According to r²SCAN-D4/SMD//B3LYP-D4, the attack of aqueous HF on Si(GeH3)2(SiH3)–H (molecular model of SiGe) with Si–H bond rupture (3 added explicit waters, c(etchant) = 1 mol/L, along the associative path) (remark: this method missed its lab check; in ωB97M-V/SMD it lies below a neighboring minimum, so is no barrier from that side) has a Gibbs free energy of the first transition state (Si-F bond formation and 2 H transfers) relative to the separated reactants at 25 °C of 75.5 kJ mol⁻¹.